LaCu5Si (P3, no. 143), without spin polarization
functional: r²SCAN
density: 7.11 g/cm3
cohesive energy (E_coh): 4.18 eV/atom
N(E_F): 0.393 per eV per atom

Zr2IrSn (P21/m, no. 11)
functional: r²SCAN
density: 9.60 g/cm3
energy relative to competing phases: 42 meV atom⁻¹
cohesive energy (E_coh): 6.21 eV/atom
N(E_F): 0.70 per eV per atom

W3Co2Al (P4/mmm, no. 123)
functional: r²SCAN
mean atomic volume: 14.0 Å³ per atom

Sr2HfZn (Pmma, no. 51)
functional: r²SCAN
largest local moment: 0.06 μB
μ_0M: 0.00 T
magnitude of the spin polarisation P at the Fermi energy: 0.00 %

Ta2O2N (P-6m2, no. 187)
functional: r²SCAN
remark: the magnetic order is undecided
largest local moment: 0.10 μB
μ_0M: 0.14 T
magnitude of the spin polarisation P at the Fermi energy: 79 %

Fe2TaAl (P3m1, no. 156)
functional: r²SCAN
E_form: -0.23 eV/atom

CrTiF8 (P-1, no. 2)
functional: r2SCAN+U+rVV10
mean atomic volume: 12.4 Å³ per atom

Pt2GaB2 (P21, no. 4)
functional: r²SCAN
net spin moment: 0.00 μB per atom